RhCp(CO)2 adsorbed on Rh(111) precovered with 12.7 H per nm², 1.57 nm² cell by optB88-vdW//rev-vdW-DF2 (remark: the same calculation in rev-vdW-DF2 missed its lab check on clean surfaces; it may split as it lands) -> ΔE$_{ads}$ relative to the clean surface (positive = weaker adsorption) 0.59 eV
free-standing (112) slab of tetragonal (P42/nmc) Hf$_{0.5}$Zr$_{0.5}$O$_{2}$ with 8 cation layers, indexed on a 3.6 × 3.6 × 5.2 Å cell, Hf and Zr in alternate planes, at +1.5% biaxial strain, bare by r2SCAN+rVV10 (remark: not checked against measurements; it may have no barrier to the lower form; only metastable; the k-mesh can miss a band edge) -> two-surface average ionization energy (IE) 6.25 eV, electron affinity E$_{vac}$ − E$_{C}$ (avg. of both sides) 2.42 eV, theoretical bandgap (counting any surface states) 3.84 eV
clean GaN(0001) with a 2×2 Ga-adatom reconstruction, reaction C3H8(g) → CH(CH3)2* + H* (dissociative adsorption; CH(CH3)2 goes to the Ga rest atom and H to the Ga adatom) at an adatom and the nearest rest atom (bare Ga and bare Ga), 1.05 nm² cell by transition-state theory on rev-vdW-DF2//r2SCAN+rVV10 (remark: r2SCAN+rVV10 missed its lab check on barriers) -> log10(rate/s⁻¹) per free site from the gas at 1 Torr, 700 °C -4.0, log10(rate/s⁻¹) per free site from the gas at 1 Torr, 900 °C -2.9, log10(rate/s⁻¹) per free site from the gas at 1 Torr, 1100 °C -2.1, lg(k/s⁻¹), adsorbed state → TS, at 700 °C 5.2
monoclinic ZrO$_{2}$ [No. 14], arsenic on the oxygen site (AsO), charge -1, on the O site with 3 Zr at 2.05 to 2.16 Å, atom: As with 5 Zr at 2.46 to 3.08 Å and 8 O at 2.75 to 3.11 Å, part of the defect by HSE06 ΔSCF on r2SCAN geometries (remark: such values missed their lab check) -> ΔE$_{B}$(As 3d) relative to As_Zr (q = +1) -6.42 eV
parallel bilayer of SnSe2 on ZrSe2 midway between AbC AbC and AbC BcA stacking, sites lettered from the bottom, anions in capitals, strained to a common lattice by HSE06-D3(BJ) on r2SCAN+rVV10 geometries (remark: not checked against measurements) -> potential step ΔV (upper minus lower vacuum) -9.5 mV
gas-phase reaction e + RuH(CO)$_{4}$ → Ru(CO)$_{4}$ + H⁺ + 2e by ωB97M-V//ωB97X-D3(BJ) (remark: not checked against measurements) -> thermochemical threshold at 0 K 15.88 eV
clean (0001) surface of ruthenium, TaCl5 adsorbed, 1.01 nm² cell by transition-state theory on optB88-vdW//r2SCAN+rVV10 (remark: not checked against measurements) -> Arrhenius desorption activation energy of the intact molecule at 250 °C 3.24 eV, lg(k$_{des}$/s⁻¹), molecular desorption, T = 150 °C -21.0, lg(k$_{des}$/s⁻¹), molecular desorption, T = 250 °C -13.6, lg(k$_{des}$/s⁻¹), molecular desorption, T = 350 °C -8.6, lg(k$_{des}$/s⁻¹), molecular desorption, T = 450 °C -5.0
α-cristobalite SiO$_{2}$(101) with a single-silanol density of 4.9 nm⁻², reaction O-SiH2(NEt2)* + OH → O-SiH(NEt2)* + H2O (hydrogen abstraction by a radical; following O-H* + SiH2(NEt2)2 → O-SiH2(NEt2)* + HNEt2; the grafted Si is bonded to one O of the surface), 1.63 nm² cell by rev-vdW-DF2//r2SCAN+rVV10 (remark: not checked against measurements) -> reaction energy with reactants and products at infinite separation -1.40 eV, ΔE$_{rxn}$ from separated reactants to products still adsorbed on the surface -1.97 eV, desorption energy of the gas-phase product 0.57 eV